DFT results

At the vdW-DF2 level, Hf(NEtMe)4 adsorbed on bare Ta(110) (adsorbed as the whole molecule, 0.81 per square nanometre) shows a length of the shortest adsorbate-to-surface N-Ta bond of 2.40 angstrom.